Calculated properties

When tantalum niobium nitride (TaNbN$_2$) (P-6m2, no. 187) is calculated with PET-OMAD-S (machine-learned potential), the G$_{VRH}$ is 193.9 GPa, the Hill-averaged Young's modulus is 480.3 GPa, the stiffness matrix element C11 is 540.7 GPa, the stiffness matrix element C12 is 177.5 GPa, the stiffness matrix element C13 is 158.6 GPa and the stiffness matrix element C33 is 695.0 GPa.

We ran DFT-PBEsol on Sn$_2$SiGe$_3$N$_8$ (Pm, no. 6) and found that its G$_{VRH}$ is 57.26 GPa, its Hill-averaged Young's modulus is 153.5 GPa, its highest Γ-point phonon frequency of the simulation cell is 930.1 cm^-1 and its alloy formation enthalpy from the Pm parent compounds Si$_3$Ge$_3$N$_8$ and Sn$_3$Ge$_3$N$_8$ is 12.97 meV atom⁻¹.

We ran SevenNet-l3i5 (machine-learned potential) on zinc blende InN and found that its G$_{VRH}$ is 46.25 GPa, its Hill-averaged Young's modulus is 123.6 GPa, its stiffness matrix element C11 is 160.2 GPa, its stiffness matrix element C12 is 108.7 GPa, its stiffness matrix element C44 is 68.42 GPa and its VRH Poisson's ratio is 0.336.

When SnGeSSe (Pmn2$_1$, no. 31) is calculated with DFT (LDA), the G$_{VRH}$ is 25.09 GPa, the Hill-averaged Young's modulus is 62.38 GPa and the VRH Poisson's ratio is 0.243.

When mercury zinc telluride (Hg$_4$ZnTe$_5$) (Imm2, no. 44) is calculated with DFT (LDA) (remark: doubtful), the G$_{VRH}$ is 16.60 GPa, the Hill-averaged Young's modulus is 44.75 GPa, the VRH Poisson's ratio is 0.348, the polycrystalline P-wave velocity is 3.005 km s⁻¹, the polycrystalline transverse sound velocity is 1.452 km s⁻¹ and the Debye characteristic temperature from elastic data is 153.4 K.

We ran SevenNet-0 (machine-learned potential) on RhCo (Pmmn) and found that its G$_{VRH}$ is 49.82 GPa, its Hill-averaged Young's modulus is 136.7 GPa, its VRH Poisson's ratio is 0.372, its polycrystalline P-wave velocity is 4.802 km s⁻¹, its polycrystalline transverse sound velocity is 2.169 km s⁻¹ and its Debye characteristic temperature from elastic data is 312.2 K.

We ran MACE-MPA-0 (machine-learned potential) on Li3Ga2AlO6 (C2/m) and found that its G$_{VRH}$ is 87.64 GPa and its Hill-averaged Young's modulus is 217.0 GPa.

When PdNiGaAl (P4mm) is calculated with PET-OMat-S (machine-learned potential), the G$_{VRH}$ is 45.07 GPa, the Hill-averaged Young's modulus is 122.4 GPa, the stiffness matrix element C11 is 177.0 GPa, the stiffness matrix element C12 is 124.6 GPa, the stiffness matrix element C13 is 130.0 GPa and the stiffness matrix element C33 is 170.3 GPa.